Compound, Space group, Method, Magnitude of the La quadrupole coupling constant [MHz], Highest nuclear quadrupole resonance frequency of lanthanum [MHz]
Ca2LaNi8Pt, R-3m, r2SCAN, 45.4, 9.72